Sr2CaZn3Sn4 (C222), lanthanum-for-strontium substitution (La_Sr), 1-in-6 replacement | optPBE-vdW | electronic DOS in a window of about ±0.4 eV centered on the Fermi energy 0.285 states/eV per atom
La3B4 (Immm), (100) surface, 7.9 Å film | PBEsol | surface energy σ 1.72 J m-2
Sc4Sb3Te (Cmmm), Hf substituting for Sc (next to 5 Sb and 1 Te), 1 in 16 | r²SCAN | electronic DOS in a window of about ±0.4 eV centered on the Fermi energy 0.382 states/eV per atom
Rh8Al5Ga3 (P1) | PBEsol | volume per atom 13.7 Å^3/atom
Rb8SiGeO8 (P1) | r²SCAN | mixing energy relative to Rb4SiO4 and Rb4GeO4 in the P-1 structure 0.873 meV atom⁻¹
(110)-oriented Ta2Pt surface (I4/mmm), thickness t = 9.9 Å | r²SCAN | electronic DOS in a window of about ±0.2 eV centered on the Fermi energy 1.018 states/eV per atom
Hf3Zr3CoSb2 (P-62m), neutral vacant zirconium site (Va_Zr), supercell of 27 atoms | HSE06 | electronic DOS in a window of about ±0.4 eV centered on the Fermi energy 0.633 states/eV per atom
CaAuGa, (100) slab, around 8 Å in thickness, indices relative to the ordered structure's axes, outermost Ca exchanged for Sr | HSE06 | work function 2.50 eV
(100)-oriented Cu2GaAsSe4 surface (I-42m), thickness t = 5.7 Å | HSE06 (remark: doubtful: it includes the strain energy of another functional's geometry) | surface energy σ 0.46 J m-2
dialuminum tritelluride (Al2Te3) (Cc), (010) surface plane, thickness t = 12.7 Å | HSE06 | mean nearest-neighbour (NN) spacing 2.570 Å | film thickness (nucleus to nucleus) 11.11 Å | shortest nearest-neighbor distance 2.511 Å
SrFe2OS2 (Pmmn), gallium-for-iron substitution (Ga_Fe), 25% Ga doping | r²SCAN (remark: not the ground state) | a-axis lattice constant 3.805 Å | lattice parameter b 9.260 Å | lattice constant c 6.432 Å | average nearest-neighbor distance at the doped site 1.832 Å | volumetric strain based on volume per atom -0.202 %
PbZr3O7 (P21/m), fluorine-for-oxygen substitution (F_O) (site 6 of 7), 1-in-28 replacement | r²SCAN | substitutional energy 1.71 eV
vanadium metal (V) (Im-3m), tungsten on a lattice site (W_V), 1-in-32 replacement | SevenNet-0 (machine-learned potential) | substitutional energy -0.85 eV
In4Al2NP5 (Pm), cadmium-for-aluminum substitution (Cd_Al) (site 2 of 2), 1-in-4 replacement | r²SCAN | a-axis lattice constant 6.899 Å | lattice parameter b 3.966 Å | lattice constant c 9.818 Å | mean dopant–neighbour distance over the 4 closest atoms 2.522 Å | volumetric strain based on volume per atom 1.516 %
SmNi2Sb2 (P4/nmm), (100) surface, 4.4 Å film | PBEsol (remark: not the ground state) | work function 4.09 eV
Cd3Zn3STe5 (P1), neutral zinc antisite on the cadmium site (Zn_Cd) (site 1 of 3), supercell of 24 atoms | HSE06 | calculated widest gap in the density of states around E_F 1.497 eV | calculated highest occupied to lowest unoccupied eigenvalue gap 1.497 eV